{"formula": "rock-salt MgO", "case": "Zr_{Mg} defect, charge +1, spin 1/2, about D4h symmetry", "xc": "r²SCAN on HSE06 geometries", "summed spin population Σρ(Mg) [electrons]": 0.05, "summed spin population Σρ(O) [electrons]": 0.27, "summed spin population Σρ(Zr) [electrons]": 0.68}